r²SCAN run on Fe5BGe2 in I4/mcm finished: transverse acoustic velocity vT in polycrystalline form = 2.896 km s⁻¹, Debye characteristic temperature from elastic data = 428.1 K
mBEEF run on KAlSiO4 in I-4, (001)-plane biaxial strain: -1% finished: hole effective mass (harmonic mean over directions) = 2.553 m_e, median photon energy of the optical transitions = 13.99 eV
r²SCAN run on La3Y3P2As4 in C2, -1.5% uniaxial strain along [010] finished: mean atomic volume = 26.4 Å³ per atom
PBEsol+DMFT run on NbVS4 in C2/m finished: largest paramagnetic-state d-shell local moment at long times = 0.782 μ_B, maximum equal-time d-shell moment = 1.906 μ_B, mass enhancement m*/m = 1.590
r²SCAN run on Li3UO4 in Cmmm finished: magnetic moment per atom = 0.12 μB per atom
HSE run on Yb4Sb2O in I4/mmm, constrained to the Yb4As2O lattice finished: strong-absorption onset (α = 10 μm⁻¹) = 2.183 eV, reflectance at 589 nm = 29.66 %, index of refraction at 589 nm = 3.338, k at 589 nm = 0.407, index of refraction at 193 nm = 1.904, k at 193 nm = 1.776
r²SCAN+D4 run on Hg2SiTe4 in I-42m finished: mean atomic volume = 34.0 Å³ per atom
HSE06+D3 run on Sb4As2TeS3 in Cm, under uniaxial strain of +1.6% in the [010] direction finished: longest Sb bond length in the first coordination shell = 2.821 Å, average strain perpendicular to the loading direction = -0.648 %
r²SCAN run on B2PAs in Cm finished: unit-cell parameter a = 12.26 Å, lattice parameter b = 3.277 Å, c = 7.862 Å, density = 4.187 g cm⁻³, mean nearest-neighbor separation = 1.991 Å, interaxial angle β in the conventional cell = 106.2 °
HSE run on PbSnZnSe3 in P3m1 finished: calculated minimum direct band gap = 1.710 eV
HSE run on BaCu4P2 in R-3m, under biaxial strain of -3% in the (0001) plane, other dimensions fixed finished: mean density of states in a window of roughly ±0.2 eV centred on EF = 0.167 states/eV per atom
r²SCAN run on NiCr2SnO6 in R3, under biaxial strain of +1.5% in the (11-20) plane, other dimensions fixed finished: mean nearest-neighbor separation = 2.006 Å, smallest first-neighbour distance of tin = 2.040 Å, longest Sn bond length in the first coordination shell = 2.152 Å